Calculated properties

crystal & system & functional & remark & log10 of the equilibrium fractional coverage by the intact molecule, ignoring reactions (250 °C) \\
\hline
OH-terminated amorphous SiO2 (4.1 OH nm⁻²) & Mo(CO)6 adsorbed on a full inhibitor layer of pivalic acid (bound by tBuCOOH + OH* → C5H9O2* + H2O; 2.8 per nm²), lateral cell area 1.45 nm², under 10 Pa of gas & transition-state theory on HSE06-D3(BJ)//r²SCAN+rVV10 & not checked against measurements; one patch of a glass that a learned potential made; the slab has a lower form; with estimated vibrations & -7.8 \\
bare W(110) & tetraisopropoxohafnium adsorbed on a full inhibitor layer of (dimethylamino)trimethylsilane (bound by SiMe3(NMe2) → SiC5H14N* + ½ H2; 2.0 per nm²), 1.48 nm² cell, gas at 10 Pa & transition-state theory on optB88-vdW//r²SCAN+rVV10 & not checked against measurements; with estimated vibrations & -6.4 \\
amorphous Si3N4 surface with 4.3 NH2 nm⁻² and 4.3 NH nm⁻² & hexanethiol adsorbed, lateral cell area 1.16 nm², under 10 Pa of gas & transition-state theory on rev-vdW-DF2//r²SCAN+rVV10 & not checked against measurements; one patch of a glass that a learned potential made; the slab has a lower form & -6.7 \\
bare Ru(0001) surface & trimethylaluminium adsorbed on a full inhibitor layer of aniline (bound by aniline → C6H6N* + ½ H2; 1.9 per nm²), lateral cell area 1.57 nm², under 10 Pa of gas & transition-state theory on r²SCAN+rVV10 & not checked against measurements; with estimated vibrations & 0.0 \\